Simulation summary

[PBEsol] intermetallic PdCuZnAl, (110) surface slab, approximately 11 Å thick: work function = 4.8 eV
[HISS] intermetallic Cr2Mn, (0001) surface slab, around 12 Å thick, {111} surface in the parent cubic setting: work function = 4.2 eV